InSbS4 (space group Imma, orthorhombic) by r2SCAN => first-neighbor distance r(Sb–S) 2.49 Å, first-neighbor distance r(In–S) 2.62 Å
GeH3SBr3 (space group Pc, monoclinic) by r²SCAN+rVV10 => average net Bader charge per Ge atom 0.98 e, average net Bader charge per H atom 0.16 e, average net Bader charge per S atom 0.23 e, average net Bader charge per Br atom -0.56 e
Y2ZrAlN (space group P4/mmm, tetragonal) by r2SCAN => Drude plasma energy ħΩ_p 3.96 eV, rms band velocity at the Fermi level 4.77 ×10⁵ m/s, resistivity–mean free path product (ρλ) 15.2 ×10⁻¹⁶ Ω m², minimum plasma frequency 3.80 eV, ħω_p (max) 4.04 eV, figure of merit ρλ along the optimal transport axis 14.4 ×10⁻¹⁶ Ω m²
Sc6BiP2Se3 (space group C2/m) by r2SCAN => Fermi-level DOS including spin-orbit effects 0.38 per eV per atom